Calculated properties

* otherwise H-terminated Si(001)-(2×1), reaction Si2H6(g) → Si2H5* + H* (dissociative adsorption) at the two atoms of one dimer (bare Si and bare Si), lateral cell area of 2.36 nm²: r2SCAN+rVV10 ΔE_ZPE of the intrinsic activation barrier (adsorbed state → TS) -0.02 eV, ZPE correction to the transition state energy, referenced to the separated reactants 0.02 eV, ΔE_ZPE of adsorption, prior to reaction 0.03 eV, change in zero-point energy from the separated reactants to the product 0.05 eV
* otherwise H-terminated Si(001)-(2×1), reaction Si2H5* + H* → SiH2* + SiH4(g) (elimination from an adsorbed fragment; the group's SiH3 leaves with the other site's H, and its Si atom bonds to that site) at the two atoms of one dimer (Ge-Si2H5 and Ge-H), lateral cell area of 2.36 nm²: r2SCAN+rVV10 ZPE contribution to the activation energy -0.07 eV, zero-point energy correction to the reaction energy to the separated products -0.04 eV
* amorphous SiO2 with 4.1 OH groups per square nanometer, reaction O-H* + O-Ru(EtCp)* → (O)2Ru* + EtCpH (later ligand exchange; following O-H* + Ru(EtCp)(dmpd) → O-Ru(EtCp)* + Hdmpd; the grafted Ru is bonded to one O and one OH of the surface; dmpd = 2,4-dimethylpentadienyl), lateral cell area of 1.45 nm²: r2SCAN+rVV10 (remark: one patch of a glass that a learned potential made) ZPE contribution to the activation energy -0.10 eV
* hydroxylated α-Al2O3(0001), with 15.3 bridging OH per nm², reaction O-H* + SiH2I2 → O-SiH2I* + HI (first ligand exchange), 1.37 nm² cell: r2SCAN+rVV10 (remark: the saddle covers only part of the step) zero-point correction to the activation barrier (from an intermediate) -0.10 eV, ZPE correction to the transition state energy, referenced to the separated reactants 0.03 eV